First-principles data

With r²SCAN, we obtain for Sc$_5$Mg$_4$Zr in P4/mmm, no. 123 a states at the Fermi level per eV per atom of its element (Sc 3d) of 1.28 and a states at the Fermi level per eV per atom of its element (Zr 4d) of 1.12.

Calculations on Ga$_2$Sn in Fd$\bar{3}$m, no. 227 with r²SCAN yield an interband ε2 (3 eV) of 4.2 and an interband ε2 (5 eV) of 0.97.

Calculations on NbV$_4$W$_5$ in P4/mmm, no. 123 with r²SCAN yield a bulk modulus of 254 GPa.

Calculations on Ba$_2$CuMoO$_6$ in C2/m, no. 12 with r²SCAN yield a formation energy of -2.37 eV/atom.

With r²SCAN, we obtain for silicon(IV) oxide in C222$_1$, no. 20 an elastic constant (C44) of 34.7 GPa, an elastic constant (C55) of 26.6 GPa and an elastic constant (C66) of 16.0 GPa.

Calculations on Rb$_3$Pt$_2$O$_6$ in R$\bar{3}$, no. 148 with r²SCAN yield a sizes of spin moments (with spin-orbit coupling, Pt) of 0.00 μB and a net spin moment (with spin-orbit coupling) of 0.00 μB per formula unit.

With r2SCAN+rVV10, we obtain for Ag$_2$PtI$_6$ in P$\bar{3}$1m, no. 162 a mean electron effective mass of 1.80 m_e.

With r²SCAN, we obtain for Y$_3$RuN in Cmcm, no. 63 a shear modulus of 41.1 GPa, a Young's modulus of 109 GPa, a Poisson ratio of 0.32, a density of 6.30 g/cm³, a hydrostatic bulk modulus of 102 GPa and a universal anisotropy index of 1.0.